Simulation summary

[DFT-LDA] In5P3S3 (Pm), Tl substituting for In (next to 1 P and 3 S), 1 in 15 (remark: doubtful: it includes the strain energy of another functional's geometry): ΔE_sub = 1.09 eV